Simulation summary

DFT-PBEsol gives SrMg2Sb2 (P-3m1) (+2% biaxial strain in the (0001) plane) a unit-cell edge length a of 4.796 Å, a c-axis lattice parameter of 7.654 Å, a crystallographic density Dx of 4.136 g cm⁻³, a mean nearest-neighbour distance of 2.992 Å, a minimum distance from Sr to its nearest neighbors of 3.380 Å and a maximum first-shell bond length around strontium of 3.380 Å. As measured, unstrained SrMg2Sb2 (Al2CaSi2 type, P-3m1) has a = 4.7, c = 7.83 Å (X-ray diffraction) and a density of 4.2 g/cm³ (X-ray density).